First-principles data

crystal  space group  case  method  remark  result
KC2N2I  C2/m  neutral K vacancy, 24-atom cell  r2SCAN+D3(BJ)-ATM  -  net spin moment of the cell 0.999 μB; largest spin moment on one atom 0.125 μB
Mg$_3$S$_2$Se  Immm, #71  (100) slab, d$_{slab}$ = 3.7 Å  DFT (PBEsol)  -  ionization potential 5.44 eV
CrWOs$_6$  P-3m1, #164  -  PBEsol+DMFT  -  calculated band gap 0.00 eV
InAl3As3Sb  P3m1  (11-20) surface, 4.2 Å film  DFT (r2SCAN)  -  surface energy 0.52 J/m²
Nb$_3$Si$_5$C$_8$  P3m1, #156  Ta substituting for Nb (site 3 of 3), 8.33% Ta-doped  DFT (r2SCAN)  -  density of states within about 0.4 eV of the Fermi level 0.322 states/eV per atom
SrLaAsSe  R3m  Bi substituting for Se, 1 in 7  HLE17  doubtful  calculated widest gap near the Fermi level 0.639 eV
YSc2Cu  Cmcm  neutral Sc vacancy, 32-atom cell  DFT (r2SCAN)  doubtful: the result may have an error that comes from the set-up or the analysis  mean outward shift of the defect site's first shell of neighbours 0.003 Å
Y$_2$Rh$_3$PdGa$_4$  C222, #21  Ti substituting for Y, sublattice concentration 1/6  DFT (r2SCAN)  -  density of states within about 0.4 eV of the Fermi level 0.546 states/eV per atom
InNiSb  F-43m, #216  (110) slab, d$_{slab}$ = 6.6 Å  DFT (PBEsol)  -  work function 4.56 eV
La$_3$PAs$_2$  Immm, #71  (001) slab, d$_{slab}$ = 12.9 Å  hybrid DFT (HSE06)  doubtful: this k-mesh is coarse for a metal  electron affinity 3.49 eV
Mg$_2$CrRh$_5$B$_2$  P4/mbm, #127  Ga substituting for B, sublattice concentration 1/8  r2SCAN+rVV10  not the ground state  density of states within about 0.4 eV of the Fermi level 0.472 states/eV per atom; spin polarisation near the Fermi level 37.68 %; net spin moment of the cell 10.78 μB; largest spin moment on one atom 2.925 μB
Sr$_2$MgS$_3$  P-3m1, #164  (10-10) slab, d$_{slab}$ = 10.5 Å  TASK  -  calculated smallest direct gap 3.202 eV
SrSiAs$_2$  I-42d, #122  -  PET-OMAD-S (machine-learned potential)  without LO-TO splitting  top optical phonon 402 cm⁻¹
UGeTe  I4/mmm, #139  neutral Ge antisite on the Te site, calculated in a cell of 30 atoms  DFT (PBEsol)  -  mean outward shift of the defect site's first shell of neighbours -0.035 Å; largest shift of a host atom 0.039 Å
ZrS$_2$ (zirconium disulfide)  R-3m, #166  two-dimensional crystal, 1L  HSE06+BSE  -  binding energy of the lowest direct exciton 0.630 eV; energy of the lowest bright exciton 1.914 eV
AgAlSeSO8  Cm  -  DFT (PBEsol)  doubtful: the cell and its end members may not have kept one structure  energy of mixing from AgAlSe2O8 and AgAlS2O8 in the C2/m structure 7.459 meV/atom
CuIn$_4$AlO$_8$  F-43m, #216  neutral O vacancy (next to 1 Cu and 3 In), calculated in a cell of 28 atoms  r2SCAN+D3(BJ)-ATM  -  density of states within about 0.4 eV of the Fermi level 0.263 states/eV per atom; net spin moment of the cell 0.000 μB; largest spin moment on one atom 0.000 μB
AuSn3  C2  neutral Sn-on-Au antisite, 32-atom cell  hybrid DFT (HSE06)  -  density of states within about 0.4 eV of the Fermi level 0.393 states/eV per atom
Sc$_3$Sn$_3$Si$_2$  P-62m, #189  -  DFT (r2SCAN)  doubtful: the cell and its end members may not have kept one structure  energy of mixing from Sc3Si5 and Sc3Sn5 in the P-62m structure 17.75 meV/atom
MgIn$_{12}$Sn$_3$  P4/mmm, #123  neutral Sn vacancy (site 1 of 2), calculated in a cell of 32 atoms  DFT (PBEsol)  -  mean outward shift of the defect site's first shell of neighbours -0.080 Å; largest shift of a host atom 0.179 Å
NiCuTe  P4/nmm, #129  (001) slab, d$_{slab}$ = 11.5 Å  r2SCAN+rVV10  -  work function 4.33 eV
PtFeO$_2$  -  thin (11-20)-oriented layer, film thickness ~8 Å, plane indexed on the ordered lattice, Cr replacing the outermost Fe atoms  HSE03  doubtful: this k-mesh is coarse for a metal  work function 4.10 eV
TaTi$_3$C$_4$  Cmmm, #65  Mn substituting for Ti (site 1 of 2), sublattice concentration 1/12  DFT (r2SCAN)  -  substitution energy 2.93 eV
AlB3As4  R3m  (11-20) surface, 5.2 Å film  DFT (r2SCAN)  -  density of states within about 0.2 eV of the Fermi level 0.325 states/eV per atom